Computed values

[PBEsol+DMFT] Ni4Zn3Al (I4/mmm), using the Pt4Zn3Al cell parameters: computed band-gap energy = 0.00 eV
[LDA] SrLaAgCu (F-43m), using the CaLaAgCu cell parameters: average DOS within approximately ±0.2 eV of the Fermi level = 0.666 states/eV per atom, mean Fermi velocity ⟨v_F⟩ = 4.458 10⁵ m/s